Calculated properties

4H-carborundum, B dopant on a C site paired with the C vacancy, 4H polytype, charge 0, spin 1/2, on the quasi-cubic site of C and the quasi-cubic site of C, about C1 symmetry / HSE06 / sum of B atomic spin populations 0.00 electrons / sum of C atomic spin populations 0.30 electrons / sum of Si atomic spin populations 0.70 electrons
diamond cubic elemental silicon, B at a substitutional site paired with a Si vacancy, charge 0, spin 1/2, about Cs symmetry / DD-PBE0 on HSE06 geometries / sum of B atomic spin populations 0.01 electrons / sum of Si atomic spin populations 0.99 electrons